First-principles data

CsCrAs2S7 (C2) by SevenNet-l3i5 (machine-learned potential) (remark: not the ground state) => volume 29.8 A^3/atom
monoclinic Pt7In3 (No. 12) by AM05 => average DOS within approximately ±0.2 eV of the Fermi level 0.555 states/eV per atom
hexagonal YNi3B2 (No. 191), constrained to the YRh3B2 lattice by LDA => calculated energy band gap 0.00 eV
C8H18N2Se4 (C2/m) by HSE06+D3(BJ) => calculated E_g^dir 2.520 eV
monoclinic BaMo2O5 (No. 12) by PET-OMat-S (machine-learned potential) (remark: without LO-TO splitting) => top zone-centre optical mode 698 cm⁻¹
monoclinic Ga2Al4P5As (No. 8) by PET-OMAD-S+D3(BJ) (machine-learned potential) => θ_D from the mean sound velocity 437.2 K
tetragonal SnSi4 (No. 119), -2% biaxial strain parallel to (001) by r2SCAN => perpendicular strain ε_⊥ along the (001) normal 1.515 %
orthorhombic In5PAs4 (No. 44), +2.25% biaxial strain in (100), no Poisson relaxation by PBEsol => E_strained − E_unstrained 10.46 meV per atom, ⟨σ_∥⟩ (tension positive) 2.841 GPa